{"compound": "CaMgAsI", "space_group": "Pmm2", "method": "HSE06@PBE", "computed smallest direct gap [eV]": 2.110}
{"compound": "rhombohedral KNbO3", "space_group": "R3m", "system": "-1% biaxial strain in the (0001) plane", "method": "GW (G0W0 from PBEsol)", "computed smallest direct gap [eV]": 4.962}